{"formula": "clean Ru(0001) surface", "case": "reaction Ru(tmm)(CO)3 → C7H5O3Ru* + H* (by C-H scission; Ru(tmm)(CO)3 = tricarbonyl(trimethylenemethane)ruthenium) at a full inhibitor layer of iodoethane (bound by EtI → C2H4* + I* + ½ H2; 2.5 per nm²), 1.57 nm² cell", "xc": "r2SCAN+rVV10", "remark": "an unconfirmed saddle", "Bader charge on the reacting Ru atom in the transition state [e]": 0.11, "Bader charge on the reacting C atom in the transition state [e]": -0.37, "Bader charge on the reacting H atom in the transition state [e]": -0.02}